{"compound": "pristine W(110)", "system": "inhibitor layer of HCOOH (bound by HCOOH → CHO2* + ½ H2), 1.48 nm² cell", "method": "rev-vdW-DF2//r²SCAN+rVV10", "remark": "r2SCAN+rVV10 missed its lab check on layers' densities and losses; its electronic state is in doubt; the full layer is bonded otherwise than a lone molecule", "reaction energy per additional molecule on increasing the coverage from 6.7 to 7.4 nm⁻² [eV]": -0.91, "reaction energy per additional molecule on increasing the coverage from 7.4 to 8.1 nm⁻² [eV]": -0.02}
{"compound": "bare Cu(111)", "system": "inhibitor layer of (diethylamino)trimethylsilane (bound by SiMe3(NEt2) → SiC7H18N* + ½ H2), 1.48 nm² cell", "method": "optB88-vdW//r²SCAN+rVV10", "remark": "r2SCAN+rVV10 missed its lab check on layers' densities and losses; this layer may not form", "reaction energy per additional molecule on increasing the coverage from 0 to 0.7 nm⁻² [eV]": -0.23}
{"compound": "amorphous HfO2 with 6.7×10¹⁴ OH/cm²", "system": "inhibitor layer of iodoethane (bound by EtI → C2H5* + I*), 1.19 nm² cell", "method": "HSE06-D3(BJ)//r²SCAN+rVV10", "remark": "r2SCAN+rVV10 missed its lab check on layers' densities and losses; one patch of a glass that a learned potential made", "reaction energy per additional molecule on increasing the coverage from 0 to 0.8 nm⁻² [eV]": -1.66, "reaction energy per additional molecule on increasing the coverage from 0.8 to 1.7 nm⁻² [eV]": -1.36, "reaction energy per additional molecule on increasing the coverage from 1.7 to 2.5 nm⁻² [eV]": -0.29}
{"compound": "α-Al2O3(0001) (hydroxylated, 15.3 μ-OH/nm²)", "system": "ordered monolayer of the aminosilane C12H29NSi (O-H* + R-SiMe2(NMe2) → O-SiMe2R* + HNMe2, R = octyl)", "method": "optB88-vdW on rev-vdW-DF2 geometries", "remark": "not checked against measurements; a small difference, which magnifies errors", "grafting energy per additional molecule between grafting densities of 2.04 and 2.56 nm⁻² (negative = favourable) [eV]": -1.0, "grafting energy per additional molecule between grafting densities of 2.56 and 3.41 nm⁻² (negative = favourable) [eV]": 2.4}
{"compound": "amorphous SiO2 with 4.1 × 10¹⁴ F atoms/cm²", "system": "inhibitor layer of (dimethylamino)trimethylsilane (bound by SiMe3(NMe2) → SiC3H9* + C2H6N*, opening a bond of the surface), 1.45 nm² cell", "method": "HSE06-D3(BJ)//r²SCAN+rVV10", "remark": "r2SCAN+rVV10 missed its lab check on layers' densities and losses; one more molecule would fit; one patch of a glass that a learned potential made; sensitive to the site; the slab has a lower form; this layer may not form", "reaction energy per additional molecule on increasing the coverage from 0 to 0.7 nm⁻² [eV]": -2.43, "reaction energy per additional molecule on increasing the coverage from 0.7 to 1.4 nm⁻² [eV]": -0.74}
{"compound": "bare TiN(100)", "system": "inhibitor layer of (dimethylamino)trimethylsilane (bound by SiMe3(NMe2) → SiC5H14N* + ½ H2), 1.78 nm² cell", "method": "RPBE//r²SCAN+rVV10", "remark": "r2SCAN+rVV10 missed its lab check on layers' densities and losses; its electronic state is in doubt; this layer may not form", "reaction energy per additional molecule on increasing the coverage from 0 to 0.6 nm⁻² [eV]": 0.97, "reaction energy per additional molecule on increasing the coverage from 0.6 to 1.1 nm⁻² [eV]": 1.08, "reaction energy per additional molecule on increasing the coverage from 1.1 to 1.7 nm⁻² [eV]": 1.28, "reaction energy per additional molecule on increasing the coverage from 1.7 to 2.2 nm⁻² [eV]": 1.95, "reaction energy per additional molecule on increasing the coverage from 2.2 to 2.8 nm⁻² [eV]": 3.14}
{"compound": "clean molybdenum (110) surface", "system": "ordered monolayer of the phosphonic acid C4H11O3P (R-PO(OH)2 → RPO3H* + ½ H2, R = butyl)", "method": "BEEF-vdW on rev-vdW-DF2 geometries", "remark": "not checked against measurements; a small difference, which magnifies errors", "grafting energy per additional molecule between grafting densities of 3.58 and 4.09 nm⁻² (negative = favourable) [eV]": -1.9, "grafting energy per additional molecule between grafting densities of 4.09 and 4.77 nm⁻² (negative = favourable) [eV]": -2.8}
{"compound": "pristine Ru(0001)", "system": "inhibitor layer of phenol (bound by phenol → C6H5O* + ½ H2), 1.57 nm² cell", "method": "r²SCAN+rVV10", "remark": "this method missed its lab check on layers' densities and losses", "reaction energy per additional molecule on increasing the coverage from 0 to 0.6 nm⁻² [eV]": -3.11, "reaction energy per additional molecule on increasing the coverage from 0.6 to 1.3 nm⁻² [eV]": -3.12, "reaction energy per additional molecule on increasing the coverage from 1.3 to 1.9 nm⁻² [eV]": -3.10, "reaction energy per additional molecule on increasing the coverage from 1.9 to 2.5 nm⁻² [eV]": -2.05, "reaction energy per additional molecule on increasing the coverage from 2.5 to 3.2 nm⁻² [eV]": 0.26}